- MgVPd2 [No. 123]: DFT-r2SCAN plasma frequency 3.07 eV, rms band velocity at the Fermi level 3.38 ×10⁵ m/s, ρ0 × λ 18.7 ×10⁻¹⁶ Ω m², lowest plasma frequency ωp 2.62 eV, maximum plasma energy ħω_p 3.27 eV, resistivity–mean free path product along the best axis 16.5 ×10⁻¹⁶ Ω m²
- Y4SiTeSe2 [P2/m]: r2SCAN+rVV10 average imaginary part of the interband relative permittivity (800–2500 nm) 6.6